Simulation summary

1. lead yttrium oxide (PbYO) [P4/nmm, #129], (102) slab: r2SCAN (remark: on (102), next to O and Y) H$_2$ dissociation barrier starting from the gas-phase molecule at the r2SCAN level 0.586 eV, energy barrier for H$_2$ dissociation from the molecularly adsorbed state (r²SCAN) 0.70 eV, DFT-r2SCAN transition-state energy for bond cleavage in H$_2$ 0.59 eV, H$_2$ dissociated-state energy with the fragments next to each other (r2SCAN meta-GGA) 0.59 eV
2. Y2NiGaSn5 [Amm2], (001) surface, no spin: r2SCAN surface energy σ 0.86 J/m2
3. Mg3P2 [Ia-3], no spin: r2SCAN theoretical smallest direct band-gap energy E$_g$,dir 1.97 eV; vs measured: Mg3P2 (Ia-3): band gap = 1.6 eV (approximate value)
4. sodium zirconium sulfide (NaZr$_4$S$_8$) [R$\bar{3}$m, #166]: r2SCAN ΔE$_f$ -1.81 eV per atom
5. silver zinc indium sulfide (Ag$_2$ZnIn$_2$S$_5$) [C222$_1$, #20]: r2SCAN+rVV10 ΔE$_f$ -0.62 eV per atom
6. AlGeTe [R-3m]: r2SCAN+D4 E$_{exf}$ 12.1 meV/Å^2
7. bismuth tantalum oxide (BiTa$_3$O$_9$) [P2$_1$/m, #11]: r2SCAN magnetic moment per atom 0.00 μB/atom
8. iron aluminum silicide (Fe$_4$AlSi$_3$) [R3, #146], (02$\bar{2}$1) slab: r2SCAN surface energy σ 2.09 J/m2